r²SCAN predicts that Na2PdH6 (space group #225) has a formation enthalpy of -0.24 eV/atom.
WC gives LaYPd2In4 (space group Amm2) (remark: doubtful: it includes the strain energy of another functional's geometry) a formation enthalpy of -0.68 eV/atom.
PET-OMAD-S+D3(BJ) (machine-learned potential) gives AlInSi2S6 (space group #149) a formation enthalpy of -0.83 eV/atom.
PBEsol predicts that Mn2TiSe4 (space group #8) has a formation enthalpy of -0.71 eV/atom.